cubic Laves phase Cu2Mg by AM05 → elastic constant C33 146 GPa, elastic constant C44 50.5 GPa, elastic constant C66 50.5 GPa [measured: C44 = 42.3 GPa]